Calculated properties

At the r²SCAN level, Ac$_{2}$HgF$_{8}$ (#12) shows a V$_{zz}$ at the Hg nucleus of -24.4 ×10²¹ V/m², a (V$_{xx}$ − V$_{yy}$)/V$_{zz}$ at the Hg site of 0.17, a magnitude of the Hg quadrupole coupling constant of 228 MHz, a highest nuclear quadrupole resonance frequency of mercury of 115 MHz and a (V$_{xx}$ − V$_{yy}$)/V$_{zz}$ at the Ac site of 0.36. According to r²SCAN, RhPtAg (P4/nmm) has a V$_{zz}$ at the Pt nucleus of 3.07 ×10²¹ V/m² and a (V$_{xx}$ − V$_{yy}$)/V$_{zz}$ at the Pt site of 0.00. According to r²SCAN, La3PtIn (P21/m) has a V$_{zz}$ at the Pt nucleus of 7.21 ×10²¹ V/m² and a (V$_{xx}$ − V$_{yy}$)/V$_{zz}$ at the Pt site of 0.16. At the r²SCAN+rVV10 level, TlAuSnS3 (P21/m) shows a V$_{zz}$ at the Au nucleus of -48.4 ×10²¹ V/m², a (V$_{xx}$ − V$_{yy}$)/V$_{zz}$ at the Au site of 0.03, a magnitude of the Au quadrupole coupling constant of 640 MHz and a highest nuclear quadrupole resonance frequency of gold of 320 MHz. At the r²SCAN level, FePtCu (#11) shows a V$_{zz}$ at the Pt nucleus of 3.81 ×10²¹ V/m² and a (V$_{xx}$ − V$_{yy}$)/V$_{zz}$ at the Pt site of 0.58. At the r²SCAN level, mercury tungstate (HgWO$_{4}$) (#15) shows a V$_{zz}$ at the Hg nucleus of -48.9 ×10²¹ V/m², a (V$_{xx}$ − V$_{yy}$)/V$_{zz}$ at the Hg site of 0.46, a magnitude of the Hg quadrupole coupling constant of 458 MHz and a highest nuclear quadrupole resonance frequency of mercury of 237 MHz. According to r²SCAN, V$_{2}$Os$_{2}$Al (#139) has a V$_{zz}$ at the Os nucleus of -3.90 ×10²¹ V/m² and a (V$_{xx}$ − V$_{yy}$)/V$_{zz}$ at the Os site of 0.00. At the r²SCAN level, SrLaAu (#63) shows a V$_{zz}$ at the Au nucleus of -15.3 ×10²¹ V/m², a (V$_{xx}$ − V$_{yy}$)/V$_{zz}$ at the Au site of 0.42, a magnitude of the Au quadrupole coupling constant of 203 MHz and a highest nuclear quadrupole resonance frequency of gold of 104 MHz. At the r²SCAN level, Y$_{2}$HfPt$_{2}$ (#127) shows a V$_{zz}$ at the Pt nucleus of 33.8 ×10²¹ V/m² and a (V$_{xx}$ − V$_{yy}$)/V$_{zz}$ at the Pt site of 0.62. According to r²SCAN+rVV10, Na$_{2}$OsBr$_{6}$ (#14) has a V$_{zz}$ at the Os nucleus of 34.2 ×10²¹ V/m² and a (V$_{xx}$ − V$_{yy}$)/V$_{zz}$ at the Os site of 0.16. According to r²SCAN, Y$_{4}$Pt$_{2}$In$_{5}$ (#10) has a V$_{zz}$ at the Pt nucleus of 35.4 ×10²¹ V/m² and a (V$_{xx}$ − V$_{yy}$)/V$_{zz}$ at the Pt site of 0.28. At the r²SCAN+rVV10 level, KAuBr$_{4}$ (#14) shows a V$_{zz}$ at the K nucleus of -0.66 ×10²¹ V/m², a (V$_{xx}$ − V$_{yy}$)/V$_{zz}$ at the K site of 0.49, a magnitude of the K quadrupole coupling constant of 0.964 MHz and a highest nuclear quadrupole resonance frequency of potassium of 0.501 MHz.